Simulation summary

| Formula | Space group | Theory | Result |
|---|---|---|---|
| TiCuGa | P-6m2 | r²SCAN | maximum spin moment within an atomic sphere 0.40 μ_B |
| SrAgSbSe₃ | P2₁/m, monoclinic | r2SCAN+rVV10 | shear modulus G 20.7 GPa; Young modulus 53.7 GPa; negative ratio of transverse to axial strain 0.29; density 5.86 g/cm³; K 40.9 GPa; elastic anisotropy (universal index) 1.4 |